First-principles data

## LaCeS₂F₂ (P4mm, No. 99)
DFT (r2SCAN) results
CBM effective mass: 0.48 m_e

## Gd₃YAu₄ (Pmm2, No. 25)
DFT (r2SCAN) results
atomic volume: 24 Å³/atom

## Pd₉AuAl₂ (P4/mmm, No. 123)
DFT (r2SCAN) results
partial DOS of Pd 4d states at EF per eV and Pd atom: 0.82
partial DOS of Au 5d states at EF per eV and Au atom: 0.23
partial DOS of Al 3p states at EF per eV and Al atom: 0.14

## LaNpTe6 (Amm2)
hybrid DFT (HSE06) results
calculated band gap: 0.0 eV

## Ta₂NbS₆ (C2/m, No. 12)
r2SCAN+rVV10 results
atomic volume: 20 Å³/atom

## CaAg(SeO3)2 (C2/c)
DFT (r2SCAN) results
nearest-neighbour Se–O distance: 1.67 Å
nearest-neighbour Ag–O distance: 2.14 Å
nearest-neighbour Ca–O distance: 2.46 Å

## Sc₂HfSe₄ (Cmmm, No. 65)
DFT (r2SCAN) results
mean ε2 over 800–2500 nm (interband only, no Drude term): 4.8

## Ni₄Pd₅Cu (P4/mmm, No. 123)
DFT (r2SCAN) results
formation energy per atom: 0.0 eV per atom

## RbTl₂In₃Br₆ (C2/m, No. 12)
r2SCAN + spin-orbit coupling results
hole-band spin splitting: 0.00 meV
spin-splitting parameter α of the valence band: 0.00 eV Å
conduction-band spin splitting: 0.00 meV
k-linear conduction-band spin-splitting coefficient: 0.00 eV Å

## CsMnI₂Br (I4cm, No. 108)
r2SCAN+U+rVV10 results
CBM effective mass: 0.51 m_e

## Pd₇In₃ (C2/m, No. 12)
DFT (r2SCAN) results
partial DOS of Pd 4d states at EF per eV and Pd atom: 0.21
partial DOS of In 5s states at EF per eV and In atom: 0.071
partial DOS of In 5p states at EF per eV and In atom: 0.26

## Rb2AcPuS4 (P2/m)
r2SCAN+rVV10 shifted to the HSE06 gap results
calculated excess of the optical onset over the energy gap: 0.59 eV
lowest photon energy with direct absorption coefficient α_dir ≥ 10 μm⁻¹: 4.22 eV
optical absorption coefficient for vertical transitions at a wavelength of 589 nm: 0.00 per μm
ideal solar cell efficiency for a 0.5 μm thick absorber with direct absorption only: 6.0 %